First-principles data

crystal & space group & system & theory & remark & result \\
\hline
alpha-quartz GeO2 & P3121 & vacancy of O, charge +1, spin 1/2, about C1 symmetry, nucleus: Ge with 3 O at 1.76 to 1.77 Å, with the most spin & DD-PBE0 on HSE06 geometries & this charge is never the stable one & C$_{Q}$(⁷³Ge) -8.86 MHz; Voronoi atomic spin population ρ 0.629 electrons \\
amorphous gallium zinc oxide with an atomic Ga:Zn ratio of 5:1 & - & Zn atom (neighbours O at 1.94, 1.98, 2.10, 2.10 and 2.36 Å; nearest metal Ga at 2.81 Å; 7.09 Å from the defect) at an O vacancy holding one H (charge 0; as H on metal; the missing O was bonded to 3 Ga; nearest metals Ga at 1.7 Å, Ga at 1.8 Å, Ga at 2.4 Å, Ga at 3.4 Å and Ga at 3.7 Å) & HSE06 on r2SCAN geometries & a learned potential made the glass; this form is never the stable one in HSE06 & local s spin magnetization inside the PAW sphere 0.002 electrons; atomic p spin population (PAW sphere) 0.002 electrons; local d spin magnetization in the PAW sphere 0.002 electrons \\
AbA CaC AbA CaC AbA stacking polytype of 5-layer WS$_{2}$ & - & sites lettered from the bottom, anions in capitals & rev-vdW-DF2 with spin-orbit coupling & not checked against measurements & calculated band-gap energy 1.0 eV \\
amorphous SiO$_{2}$ slab terminated by 4.1 F per nm² & - & aniline adsorbed, 1.45 nm² cell, gas at 10 Pa & transition-state theory on ωB97M-V//r2SCAN+rVV10 & not checked against measurements; one patch of a glass that a learned potential made; the slab has a lower form & log10 of the equilibrium fractional coverage by the intact molecule at 250 °C, ignoring reactions -6.3 \\
wurtzite Al$_{0.83}$Sc$_{0.17}$N doped with 12.5% In on the cation sites & - & stress-free, one quasi-random Al34Sc8In6N48 cell, single domain & DFT-HSE06 & the same calculation in r2SCAN+rVV10 missed its lab check & piezoelectric charge coefficient (d33) 9.8 pm/V; piezoelectric charge coefficient (d31) -3.9 pm/V; piezoelectric charge coefficient (d15) -3.2 pm/V; d$_{33}$,f of a substrate-clamped film along the c axis 6.38 pm/V \\
aqueous etch step in which HF cleaves the Si-O bond of Si(OH)$_{2}$-O in the ring cluster Si(OH)$_{2}$O(SiH$_{2}$O) used to model strained SiO$_{2}$ & - & 3 further explicit waters, etchant at 1 mol/L, associative path & DLPNO-CCSD(T)/CBS//B3LYP-D4 plus ωB97M-V/SMD solvation & this method missed its lab check; the change with temperature is unreliable & lg(k/s⁻¹) per bond from Eyring theory at 80 °C and c(etchant) = 1 mol/L 6.0 \\
TiN/o-Hf$_{0.5}$Zr$_{0.5}$O$_{2}$/TiN stack in short circuit ((001)-oriented Pca2_1 film, Ti-terminated (111) electrodes) & - & 8 cation planes thick, ordered alloy, rock-salt TiN strained to fit the film, abrupt single-domain model, polarization counted from cubic fluorite, with 1/2 O removed for each outermost cation at its top interface, polarized toward the top interface & LDA on r2SCAN+rVV10 geometries & not checked against measurements; the film became distorted at an interface & E$_{z}$ in the film (+z along the out-of-plane polarization) -1.0 MV/cm \\
Ge dangling bond (backed by two O and one Ge) with added F near the interface of GeO2 on Ge(001) (model 2) & - & 1.2 Å into the amorphous GeO2 from interface 1 & HISS & one site in one model; the site was built around H, so may be tight; a lower structure may be missing; not checked against measurements & energy of the passivation reaction with respect to free F$_{2}$ molecules, for a Fermi level at the center of the Ge bandgap (negative values exothermic) -4.18 eV; reaction energy ΔE of defect + HF → passivated defect + 1/2 H$_{2}$ (Fermi level at Ge midgap, negative when exothermic) -1.14 eV \\
Si$_{0.5}$Ge$_{0.5}$(100)-2×1 capped with one F per dimer atom & - & etch step (*Ge)2(*SiF)GeF → the surface without it + GeF2(g) (GeF2 leaving, with its neighbour's F), 1.22 nm² cell & transition-state theory on RPBE//r2SCAN+rVV10 & r2SCAN+rVV10 missed its lab check on barriers; for the first to leave a perfect terrace; one random arrangement of the alloy; the products lie above the transition state & log10[k(25 °C)/s⁻¹] for crossing the barrier -48.6; log10[k(250 °C)/s⁻¹] for crossing the barrier -21.4; log10[k(600 °C)/s⁻¹] for crossing the barrier -7.0 \\
SiMe3Cl adsorbed on bare hexagonal La2O3(0001) & - & coverage 0.83 per nm², intact & r2SCAN+rVV10 & at best metastable, as a reacted form is lower in r2SCAN+rVV10 & deformation energy of the substrate 0.03 eV; adsorbate deformation energy 0.18 eV; interaction term of the adsorption energy, with adsorbate and surface in their deformed geometries -0.79 eV; E$_{c}$^nl contribution to E$_{ads}$ -0.37 eV \\
AbA BaB-stacked van der Waals heterostructure of monolayer MoSSe (S-Mo-Se, S side down) on monolayer WSe$_{2}$ & - & sites lettered from the bottom, anions in capitals, strained to a common lattice & rev-vdW-DF2 & not checked against measurements & E$_{VBM}$ − E$_{vac}$ (top side) -4.689 eV; CBM vs. vacuum (top surface) -4.015 eV \\
Si & Fd$\bar{3}$m, no. 227 & cleavage along a (111) plane doped with N at Si sites, 1.95 N per nm² or 1 per 4 primitive cells of the plane, neutral cell, cut between atomic planes 2.36 Å apart, with N on the relaxed surface after cleaving & DFT-r2SCAN & may depend on the slab's thickness; on a k-mesh that may miss the band edges & calculated energy gap of the slab with surface states taken into account 0.28 eV \\
gaseous HfCl(NMe2)3 & - & name: chlorotris(dimethylamido)hafnium & binary-encounter-Bethe (BEB) theory on Hartree-Fock orbitals with an ωB97M-V threshold & not checked against measurements; Hartree-Fock's electronic state may differ from DFT's & total electron-impact ionization cross section at the peak 30.8 Å²; position of the maximum in the electron ionisation cross-section 74 eV \\
Pt substituting for one Co atom at a depth of 0.9 Å in Co/Si-terminated CoSi(100) & - & - & r2SCAN+rVV10 on rescaled rev-vdW-DF2 geometries & the same calculation in rev-vdW-DF2 missed its lab check on pure metals; the slab may have a lower magnetic state & impurity segregation energy, E(this site) − E(same site type 4.3 Å deep) -0.84 eV \\
gaseous CoH2 & - & name: cobalt dihydride & ωB97X-D3(BJ) & - & harm. freq. (mode 1/4, ascending) 493 cm^-1; harm. freq. (mode 2/4, ascending) 493 cm^-1; harm. freq. (mode 3/4, ascending) 1690 cm^-1; harm. freq. (mode 4/4, ascending) 1828 cm^-1 \\
w-AlN:Y with Y at 16.7% of cation sites, filling adjacent (0001) cation layers successively & - & stress-free, Al40Y8N48 cell, uniform polarization reversal through the layered hexagonal structure & HSE06 on r2SCAN+rVV10 geometries & not checked against measurements & energy barrier for polarization reversal 227.3 meV per formula unit \\
BN & F-43m & interstitial Si & DFT-HSE06 & the guest may have taken a host atom's site & r$_{min}$(Si–N), charge state q = +2 1.68 Å; r$_{min}$(Si–N), charge state q = 0 1.72 Å \\
wurtzite AlN & - & cerium incorporated on the aluminum sublattice, charge +1, no free-carrier scattering, 1e20 defects/cm³, 300 K, relaxation-time approximation & PBEsol (partly with r2SCAN force constants) + T-matrix and Boltzmann transport & the same calculation in r2SCAN missed its lab check on dopants that give free carriers; the defect's scattering is probably a little low & upper cutoff frequency for 50% of the cumulative phonon thermal conductivity 6.8 THz; phonon mean free path Λ corresponding to a normalized cumulative thermal conductivity of 50% 49 nm \\
the reaction Ru(CH2CHCHCH2)(PhEt)* → Ru(CH2CHCHCH2)* + PhEt* on Ru(10-11) & - & PhEt: ethylbenzene & RPBE//rev-vdW-DF2 & this method puts whole depositions too far uphill & surface reaction energy ΔE, each adsorbate in its own cell -0.36 eV \\
Cu & Fm$\bar{3}$m, no. 225 & atomic fluorine adsorbed on the (100) surface, unreconstructed, with the step along [011], on the vicinal (9 -1 1) surface with terraces 11.4 Å wide, one F per 7.6 Å of step, with F at the step, bonded to 2 Cu of the step's edge & r2SCAN+rVV10 on rescaled PBEsol geometries & not checked against measurements & energy relative to the most stable terrace site -0.25 eV \\
freestanding Hf$_{0.5}$Zr$_{0.5}$O$_{2}$ membrane with (110) faces and 8 cation layers, derived from the tetragonal P42/nmc polymorph & - & indexed on a 3.6 × 3.6 × 5.2 Å cell, Hf and Zr in alternate planes, with 2 H2O taken up on each face per 26 Å² cell & r2SCAN+rVV10 & not checked against measurements; it may have no barrier to the lower form; only metastable & energy with respect to the bulk monoclinic (P21/c) phase and isolated H$_{2}$O at 0 K 45.8 meV per cation; energy relative to the most stable structure found for this film 16 meV per cation \\
diamond-cubic Ge & - & substitutional iron dopant, net spin 2 μB at charge 0 and 3 μB at charge -1, in a metastable form at charge -1 & DD-r2SCAN & the spin is unsure; may be a broken-symmetry spin state; a lower electronic state was found; depends on the cell's size; such values missed their lab check & vertical emission energy for recombination of a conduction band electron with the defect in charge state 0 0.47 eV; vertical absorption energy for exciting an electron from the defect at charge -1 to the conduction band 0.55 eV; vertical emission energy for recombination of a valence band hole with the defect in charge state -1 0.15 eV; vertical photoionization energy for hole emission from charge state 0 0.23 eV \\
H substituting for O at the 180° domain wall on (21$\bar{3}$0) in wurtzite ZnO & - & an IDB* with a kink every 2½ cells, whose step moves those kinks, charge +1, one defect per 89 Å² of wall & r2SCAN+rVV10 & not checked against measurements & domain-wall motion barrier without the defect, for the same wall area 0.491 eV \\
amorphous 2:1:3 indium-gallium-zinc oxide & - & In atom (bonded to 5 O; 3.25 Å from the defect) at an O vacancy holding one H (charge +1; as H on metal; the missing O was bonded to 1 In, 2 Ga and 1 Zn; nearest metals Ga at 1.8 Å, Zn at 2.0 Å, Ga at 2.3 Å, In at 2.6 Å and In at 3.3 Å) & HSE06 on r2SCAN geometries & such values missed their lab check, which had only other elements; a learned potential made the glass & ¹¹⁵In quadrupole coupling C_Q (eQV_zz/h) -206 MHz \\
GaSb & F$\bar{4}$3m, no. 216 & anti-phase boundary on the (110) plane, with 2×10²⁰ free electrons per cm³ & DFT-r2SCAN & - & normal displacement across the fault (positive for expansion) 0.025 Å \\
gas-phase ion-pair formation e⁻ + GeCl3(Me-amd) → GeCl2(Me-amd)⁺ + Cl⁻ + e⁻ & - & Me-amd: N,N'-dimethylacetamidinato & r2SCAN-D4//ωB97X-D3(BJ) & not checked against measurements & thermodynamic threshold (T = 0 K) 6.06 eV \\
gas-phase reaction of RhH(CO)$_{3}$ with HI giving the oxidative-addition product RhH$_{2}$I(CO)$_{3}$ & - & - & PW6B95-D3(BJ)//ωB97X-D3(BJ) & the same calculation in ωB97M-V missed its lab check on activation energies; part of the path wasn't followed, so the barrier may be higher & enthalpy change from the separated reactants to the singlet activated complex at 298 K -12.9 kJ/mol \\
the gas-phase dissociative electron attachment e⁻ + BCl(OtBu) → BCl + OtBu⁻ & - & - & PBE0-D3(BJ)//ωB97X-D3(BJ) & not checked against measurements & thermodynamic threshold (T = 0 K) 2.73 eV \\
an isolated pair of neutral In and Lu atoms & - & lowest electronic state found, spin-unrestricted & scalar-relativistic r2SCAN & - & ⟨S²⟩ at 1.5 Å 2.02; ⟨S²⟩ at 1.6 Å 2.02; ⟨S²⟩ at 1.8 Å 2.02; ⟨S²⟩ at 2 Å 2.09; ⟨S²⟩ at 2.2 Å 2.13; ⟨S²⟩ at 2.4 Å 2.14 \\
GaCl3 adsorbed on hydroxylated α-Al2O3(0001), with 15.3 bridging OH per nm² & - & coverage 0.73 per nm², intact & r2SCAN+rVV10 & - & shortest bond from adsorbate Ga to surface O 1.91 Å; shortest hydrogen bond donated by surface O-H groups, H···Cl distance 2.20 Å; largest Ga-Cl bond length change, adsorbed minus free molecule 0.086 Å \\
4H-SiC & P63mc & Au on C's site, 4H polytype, hexagonal (h) C site, charge +3, no free-carrier scattering, averaged over directions & HSE06 (partly with r2SCAN force constants) + T-matrix and Boltzmann transport & the same calculation in r2SCAN missed its lab check on dopants that give free carriers; the defect's scattering is probably a little low; rough, as it's largely extrapolated to long waves; from a small supercell, whose images affect the defect strongly & lattice thermal conductivity at 300 K for a defect concentration of 1 × 10²¹ cm⁻³ 29.5 W m-1 K-1 \\
gaseous CuF(dmap)⁺ & - & triplet, cation of: (1-dimethylamino-2-propoxo)fluorocopper & ωB97X-D3(BJ) & a ground state's spin is unsure; the ion is at best metastable & Hirshfeld partial charge on copper 0.72 e; Hirshfeld partial charge on fluorine -0.38 e; Hirshfeld charge on the 1-dimethylamino-2-propoxo ligand 0.65 e; Hirshfeld spin density on Cu 0.70; Hirshfeld spin density on F 0.13; Hirshfeld spin population on the 1-dimethylamino-2-propoxo ligand 1.17 \\